Q: What does DFT-r2SCAN give for SrCaN (space group P2/c) (2 + 2 superlattice)?
A: The mass density is 2.898 g/cm³, the mean nearest-neighbour distance is 2.470 Å, the lattice constant a is 7.091 Å, the lattice parameter b is 7.461 Å, the cell parameter along the c axis is 6.432 Å and the β (conventional cell) is 107.4 deg.

Task: estimate the DFT-PBEsol result for Ti₂NbVCr₂N₆ (space group P3̄m1) (2 + 2 superlattice).
Answer: mass density 6.485 g/cm³, mean nearest-neighbour distance 2.068 Å, lattice constant a 2.972 Å, cell parameter along the c axis 28.63 Å, average bond length from Nb to its 6 closest atoms 2.173 Å and average bond length from V to its 6 closest atoms 2.071 Å

Q: What does DFT-PBEsol give for ordered PbSe₀.₅Te₀.₅ (space group R3̄m)?
A: The mass density is 8.365 g/cm³, the mean nearest-neighbour distance is 3.102 Å, the lattice constant a is 4.434 Å, the cell parameter along the c axis is 21.72 Å and the average bond length from Pb to its 6 closest atoms is 3.137 Å.

Q: What does DFT-PBEsol give for HfTi (space group P-3m1) (2 + 2 superlattice)?
A: The mass density is 9.799 g/cm³, the mean nearest-neighbour distance is 2.887 Å, the lattice constant a is 3.046 Å, the cell parameter along the c axis is 9.549 Å, the average bond length from Hf to its 12 closest atoms is 3.045 Å and the average bond length from Ti to its 12 closest atoms is 2.966 Å.